Computed values

compound & case & functional & remark & result \\
\hline
a-SiO2 with 4.1 F/nm² & etch step (*O)3SiF + Cl(g) → (*O)2SiClF + *O• (Cl• breaking the Si-O back bond, from the Si side), 1.45 nm² cell, Si site starting with one 1.56 Å bond to F and 1.61, 1.62 and 1.63 Å bonds to O & HSE06-D3(BJ)//r2SCAN+rVV10 with a ωB97M-V cluster correction & r2SCAN+rVV10 missed its lab check on barriers; one patch of a glass that a learned potential made; one site of one small amorphous model; semilocal DFT tends to lower or remove radicals' barriers; the surface is metastable, as it has a lower form & reaction barrier with respect to the adsorbed reactant 1.37 eV; reverse activation energy from an intermediate 0.50 eV; overall activation barrier (maximum energy increase from any state to a subsequent one) 1.87 eV \\
β-Si3N4(0001) with NH2 at 6.0 × 10¹⁴ cm⁻² and NH at 6.0 × 10¹⁴ cm⁻² & reaction Al-N-H* + SiH2I2 → Al-N-SiH2I* + HI (next cycle's ligand exchange; following N-H* + AlMe3 → N-AlMe2* + CH4 and then N-AlMe2* + NH3 → N-AlMe(NH2)* + CH4 and then N-AlMe(NH2)* + NH3 → N-Al(NH2)2* + CH4; the grafted Al is bonded to one N and two NH2 of the surface), lateral cell size 1.50 nm² & HSE06-D3(BJ)//r2SCAN+rVV10 & r2SCAN+rVV10 missed its lab check on barriers; a barrierless path may exist; a higher saddle may lie on the way; the saddle covers only a later part of the step & ΔE‡ relative to the adsorbed reactants 0.68 eV; transition state energy E_TS referenced to the non-interacting reactants -1.22 eV; effective barrier with desorption included (largest climb from any state to a later one along the reaction path) 1.61 eV \\